Computed values

- SnIn$_5$Ni$_2$Sr$_2$ (space group C2): r2SCAN (remark: doubtful) ΔE$_{mix}$ vs. I4mm SrNiSn$_3$ and I4mm SrNiIn$_3$ -12.12 meV atom⁻¹